Simulation summary

[r2SCAN+rVV10//rev-vdW-DF2] Mo(NH₃)Br₂* dissociation to MoBr₂* + NH₃* on β-Mo₂N(001) (Mo/N termination) (remark: the same calculation in rev-vdW-DF2 missed its lab check): reaction barrier measured from the adsorbed reactant = 0.89 eV
[ωB97X-D3(BJ)] gaseous Cu((CH3)3CNH): dipole moment = 3.08 D